{"compound": "GeSe2", "space_group": "P41212", "method": "PBEsol", "direction-averaged hole mass mh (harmonic mean) [m₀]": 0.595}
{"compound": "rhombohedral MnC₂O₆", "space_group": "R3̄", "system": "nanosheet, 2 layers", "method": "r2SCAN+rVV10", "direction-averaged hole mass mh (harmonic mean) [m₀]": 1.373, "largest on-site spin moment [μ_B]": 2.694}
{"compound": "cubic CsRbNbVN₄", "space_group": "F4̄3m", "method": "LDA", "remark": "doubtful", "direction-averaged hole mass mh (harmonic mean) [m₀]": 0.361}
{"compound": "monoclinic Mg₂Cd₂ZnS₅", "space_group": "Cm", "method": "PBEsol", "remark": "doubtful", "direction-averaged hole mass mh (harmonic mean) [m₀]": 0.487}
{"compound": "orthorhombic Ca₂MgWN₄", "space_group": "Pmn2₁", "method": "optB86b-vdW", "direction-averaged hole mass mh (harmonic mean) [m₀]": 2.210}
{"compound": "Cd4ZnSSe4", "space_group": "R3m", "method": "r2SCAN+D3(BJ)", "direction-averaged hole mass mh (harmonic mean) [m₀]": 0.292}
{"compound": "HfZrSiGeO8", "space_group": "I-4m2", "method": "r2SCAN", "direction-averaged hole mass mh (harmonic mean) [m₀]": 2.687, "polycrystalline shear modulus in the Voigt-Reuss-Hill approximation [GPa]": 102.1, "E_Hill [GPa]": 266.2, "single-crystal elastic constant C11 [GPa]": 407.8, "single-crystal elastic constant C12 [GPa]": 79.20, "single-crystal elastic constant C13 [GPa]": 151.5}
{"compound": "monoclinic Bi₅SbS₄Te₅", "space_group": "Cm", "system": "nanosheet, 2 layers", "method": "SG4", "remark": "doubtful", "direction-averaged hole mass mh (harmonic mean) [m₀]": 1.363}
{"compound": "rhombohedral zirconium(IV) sulfide", "space_group": "R3̄m", "system": "nanosheet, 2 layers", "method": "vdW-DF3-opt1", "direction-averaged hole mass mh (harmonic mean) [m₀]": 0.254}
{"compound": "monoclinic WMo₂SSe₅", "space_group": "Cm", "method": "TASK", "direction-averaged hole mass mh (harmonic mean) [m₀]": 0.850}
{"compound": "monoclinic SrCaMg₄O₆", "space_group": "C2/m", "method": "r2SCAN", "direction-averaged hole mass mh (harmonic mean) [m₀]": 0.932, "polycrystalline shear modulus in the Voigt-Reuss-Hill approximation [GPa]": 74.71, "E_Hill [GPa]": 187.5, "Poisson's ratio (Hill)": 0.255, "longitudinal wave velocity of the polycrystalline aggregate [km/s]": 7.767, "transverse wave speed cT in a polycrystalline solid [km/s]": 4.455}
{"compound": "trigonal Zn₂SnGeW₂O₁₂", "space_group": "P3̄", "method": "r2SCAN", "remark": "doubtful", "direction-averaged hole mass mh (harmonic mean) [m₀]": 3.796}
{"compound": "rhombohedral GeSbSe₃", "space_group": "R3̄", "method": "r2SCAN+D3(BJ)", "direction-averaged hole mass mh (harmonic mean) [m₀]": 0.378, "polycrystalline shear modulus in the Voigt-Reuss-Hill approximation [GPa]": 15.64, "E_Hill [GPa]": 39.85, "single-crystal elastic constant C11 [GPa]": 79.70, "single-crystal elastic constant C12 [GPa]": 28.61, "single-crystal elastic constant C13 [GPa]": 12.73}
{"compound": "triclinic MgGaAlSe₂STe", "space_group": "P1", "method": "rev-vdW-DF2", "remark": "doubtful", "direction-averaged hole mass mh (harmonic mean) [m₀]": 1.098}
{"compound": "rhombohedral Sr₂CaIn₄O₉", "space_group": "R32", "method": "N12", "remark": "doubtful", "direction-averaged hole mass mh (harmonic mean) [m₀]": 1.660}
{"compound": "monoclinic In₃Al₂NP₄", "space_group": "Cm", "method": "r2SCAN+rVV10", "remark": "doubtful", "direction-averaged hole mass mh (harmonic mean) [m₀]": 0.254}
{"compound": "tetragonal RbMgSb", "space_group": "P4/nmm", "method": "PBEsol", "direction-averaged hole mass mh (harmonic mean) [m₀]": 0.478, "polycrystalline shear modulus in the Voigt-Reuss-Hill approximation [GPa]": 13.92, "E_Hill [GPa]": 34.59, "single-crystal elastic constant C11 [GPa]": 52.37, "single-crystal elastic constant C12 [GPa]": 7.74}
{"compound": "orthorhombic PdSnS", "space_group": "Pca2₁", "method": "SCAN+rVV10", "direction-averaged hole mass mh (harmonic mean) [m₀]": 0.429}
{"compound": "monoclinic WMoO₆", "space_group": "Pm", "method": "SG4", "direction-averaged hole mass mh (harmonic mean) [m₀]": 1.733}
{"compound": "monoclinic Ca₂WO₅", "space_group": "C2", "method": "mBEEF", "direction-averaged hole mass mh (harmonic mean) [m₀]": 2.679}
{"compound": "monoclinic Ba₂HfZrSn₄O₁₄", "space_group": "C2", "method": "r2SCAN", "remark": "doubtful", "direction-averaged hole mass mh (harmonic mean) [m₀]": 3.380}
{"compound": "monoclinic InSbNb₂O₈", "space_group": "C2", "method": "vdW-DF2", "direction-averaged hole mass mh (harmonic mean) [m₀]": 1.260}
{"compound": "aluminum nitride", "method": "TPSS", "direction-averaged hole mass mh (harmonic mean) [m₀]": 0.670, "median optical transition energy [eV]": 8.750}
{"compound": "monoclinic In₃Ga₃Se₄Te₂", "space_group": "Cm", "system": "nanosheet, 1 layer", "method": "LDA", "direction-averaged hole mass mh (harmonic mean) [m₀]": 0.263}
{"compound": "monoclinic HfTiS₄", "space_group": "C2/m", "method": "rVV10", "remark": "doubtful: the gap is so narrow that the bands may be inverted", "direction-averaged hole mass mh (harmonic mean) [m₀]": 0.594}
{"compound": "rhombohedral Pt₃NiO₈", "space_group": "R3̄m", "system": "nanosheet, 1 layer", "method": "vdW-DF2", "direction-averaged hole mass mh (harmonic mean) [m₀]": 4.192}
{"compound": "rhombohedral Cu₂TeBr₆", "space_group": "R3̄", "system": "nanosheet, 1 layer", "method": "r2SCAN+D3(BJ)", "direction-averaged hole mass mh (harmonic mean) [m₀]": 1.066}
{"compound": "rhombohedral RbAlSbH", "space_group": "R3m", "method": "TASK", "direction-averaged hole mass mh (harmonic mean) [m₀]": 0.300}
{"compound": "triclinic B₅P₂AsBi₂", "space_group": "P1", "method": "PBEsol", "direction-averaged hole mass mh (harmonic mean) [m₀]": 0.357, "polycrystalline shear modulus in the Voigt-Reuss-Hill approximation [GPa]": 107.7, "E_Hill [GPa]": 251.0, "highest phonon frequency at q = 0 for the cell used in the calculation [cm^-1]": 744.4, "Poisson's ratio (Hill)": 0.165, "longitudinal wave velocity of the polycrystalline aggregate [km/s]": 6.283}
{"compound": "monoclinic WMoSSe₃", "space_group": "P2/m", "system": "nanosheet, 1 layer", "method": "rVV10", "direction-averaged hole mass mh (harmonic mean) [m₀]": 0.560}
{"compound": "monoclinic InGa₅TeSe₂S₃", "space_group": "Cm", "method": "r2SCAN+D3(BJ)", "direction-averaged hole mass mh (harmonic mean) [m₀]": 0.391, "energy relative to the composition-weighted average of InGa₅TeSe₅ and InGa₅TeS₅ in their Cm forms [meV per atom]": 4.252}
{"compound": "triclinic Se₃S₅", "space_group": "P1", "method": "r2SCAN+D3(BJ)", "direction-averaged hole mass mh (harmonic mean) [m₀]": 0.902, "enthalpy of mixing ΔH_mix with respect to pure C2221 selenium and C2221 sulfur [meV per atom]": 20.84}